When In<sub>2</sub>Ga<sub>4</sub>ScAlO<sub>12</sub> [P1, triclinic] is calculated with PBE, the energy of mixing from InGa2AlO6 and InGa2ScO6 in the Cm structure is 5.033 meV/atom.